## cubic VMg3Rb4F12 (Im-3m)
r2SCAN+U results
magnetic moment per atom: 0.15 μB/atom

## rhombohedral AlPd4Mg3Y16 (R3m)
r2SCAN meta-GGA results
formation enthalpy: -0.40 eV/atom

## monoclinic TaZnAcO5 (C2/c)
HSE06 hybrid DFT results
calculated electronic band gap: 5.17 eV

## PbZnCl4 (I41/amd)
r2SCAN+rVV10 results
Vzz(Cl): 10.8 ×10²¹ V/m²
electric field gradient asymmetry η at the chlorine nucleus: 0.72
magnitude of e²qQ/h at the Cl site: 21.3 MHz
highest ν_NQR(Cl): 11.5 MHz

## Sr2InPuO6 (P21/c)
r2SCAN+U results
modulus of the Pu atomic spin moment with SO coupling: 2.59 μ_B
net spin moment with SOC: 2.84 μB per formula unit

## orthorhombic Zn3CuCa2 (Fmmm)
r2SCAN meta-GGA results
mass density: 4.45 g/cm^3

## monoclinic AgVO5As (C2/c)
r2SCAN+U results
Vzz(Ag): 6.39 ×10²¹ V/m²
electric field gradient asymmetry η at the silver nucleus: 0.39
Vzz(V): -3.16 ×10²¹ V/m²
electric field gradient asymmetry η at the vanadium nucleus: 0.45
magnitude of e²qQ/h at the V site: 3.97 MHz
highest ν_NQR(V): 0.833 MHz

## Zr4CuGa3 (Pmm2)
r2SCAN meta-GGA results
Fermi-level DOS projected onto Zr 4d orbitals (per eV per Zr atom): 1.37
Fermi-level DOS projected onto Cu 3d orbitals (per eV per Cu atom): 0.28
Fermi-level DOS projected onto Ga 4s orbitals (per eV per Ga atom): 0.011
Fermi-level DOS projected onto Ga 4p orbitals (per eV per Ga atom): 0.27